Crystal  System  Theory  Remark  Initial-state O 1s binding-energy shift (relative to its element's mean in the defect-free film) [eV]  Initial-state O 1s binding-energy shift (relative to the same atom without the defect) [eV]
InGaZnO4 in a low-density amorphous state at 4.75 g/cm³  O atom (bonded to 2 Ga; to 2 Ga and 1 Zn without the defect; 1.91 Å from the defect) at interstitial H (charge +1; as a hydroxyl; nearest metals Ga at 2.5 Å, Ga at 2.7 Å, In at 2.8 Å, Ga at 3.3 Å and Ga at 3.9 Å)  r2SCAN meta-GGA  not checked against measurements; a learned potential made the glass; includes a lasting rearrangement of the glass; without the cell's charged background, about 0.2 eV higher per unit of positive charge; with the core hole its sign may differ  -0.11  -0.34
amorphous In-Ga-Zn-O (In:Ga:Zn = 4:1:1)  O atom (bonded to 4 In; 2.75 Å from the defect) at an O vacancy holding one H (charge -1; as H on metal; the missing O was bonded to 4 In; nearest metals In at 1.8 Å, In at 2.0 Å, In at 2.6 Å, In at 2.8 Å and In at 3.4 Å)  r2SCAN meta-GGA  not checked against measurements; a learned potential made the glass; it may ionize in a larger cell; metals trap two of the electrons, and in HSE06 such forms are almost never as stable as charge +1; without the cell's charged background, about 0.2 eV higher per unit of positive charge; with the core hole its sign may differ  0.53  -0.19
amorphous In-Ga-Zn oxide (In:Ga:Zn = 2:1:3)  O atom (bonded to 3 In and 1 Zn; 3.75 Å from the defect) at an O vacancy holding two H (charge +2; as one H on metal and a hydroxyl; the missing O was bonded to 1 In and 2 Zn; nearest metals Zn at 1.9 Å, In at 2.2 Å, Zn at 2.4 Å, In at 3.1 Å and Zn at 3.6 Å)  r2SCAN meta-GGA  not checked against measurements; a learned potential made the glass; without the cell's charged background, about 0.2 eV higher per unit of positive charge; with the core hole its sign may differ  0.26  0.20
amorphous Ga-Zn-O with Ga:Zn = 2:1  O atom (bonded to 3 Ga; 2.22 Å from the defect) at an O vacancy holding two H (charge +2; as one H on metal and a hydroxyl; the missing O was bonded to 3 Ga; nearest metals Ga at 1.6 Å, Ga at 2.0 Å, Ga at 2.3 Å, Zn at 3.1 Å and Ga at 3.2 Å)  r2SCAN meta-GGA  not checked against measurements; a learned potential made the glass; without the cell's charged background, about 0.2 eV higher per unit of positive charge; with the core hole its sign may differ  0.88  1.01
amorphous In-Ga-Zn-O (In:Ga:Zn = 3:1:2)  O atom (bonded to 2 In and 1 Zn; to 3 In and 1 Zn without the defect; 2.60 Å from the defect) at an O vacancy holding one H (charge +1; as H on metal; the missing O was bonded to 2 In and 1 Ga; nearest metals Ga at 1.8 Å, In at 2.2 Å, In at 2.4 Å, Ga at 3.4 Å and Zn at 3.5 Å)  r2SCAN meta-GGA  not checked against measurements; a learned potential made the glass; without the cell's charged background, about 0.2 eV higher per unit of positive charge; with the core hole its sign may differ  -0.78  -0.07
Ga2O3 with an amorphous structure  O atom (bonded to 3 Ga; 3.83 Å from the defect) at interstitial H (charge +1; as a hydroxyl; nearest metals Ga at 2.3 Å, Ga at 2.4 Å, Ga at 2.4 Å, Ga at 2.8 Å and Ga at 3.0 Å)  r2SCAN meta-GGA  not checked against measurements; a learned potential made the glass; without the cell's charged background, about 0.2 eV higher per unit of positive charge; with the core hole its sign may differ  0.23  0.29
amorphous In-Ga-Zn oxide (In:Ga:Zn = 1:3:2)  O atom (bonded to 2 Ga and 1 Zn; 2.95 Å from the defect) at an O vacancy (charge +2; the missing O was bonded to 1 In, 1 Ga and 1 Zn; nearest metals In at 2.2 Å, Ga at 2.5 Å, Zn at 2.7 Å, Zn at 3.0 Å and Ga at 3.8 Å)  r2SCAN meta-GGA  not checked against measurements; a learned potential made the glass; includes a lasting rearrangement of the glass; without the cell's charged background, about 0.2 eV higher per unit of positive charge; with the core hole its sign may differ  0.08  0.17
amorphous In-Ga-Zn-O (In:Ga:Zn = 4:2:3)  O atom (of a hydroxyl; neighbours Zn at 1.94 Å (which has 5 O), In at 2.11 Å (5 O); H at 1.017 Å; 1.02 Å from the defect) at interstitial H (charge +1; as a hydroxyl; nearest metals Zn at 2.3 Å, In at 2.4 Å, Ga at 2.5 Å, Zn at 2.7 Å and In at 3.0 Å)  r2SCAN meta-GGA  not checked against measurements; a learned potential made the glass; includes a lasting rearrangement of the glass; without the cell's charged background, about 0.2 eV higher per unit of positive charge; with the core hole its sign may differ  0.10  0.61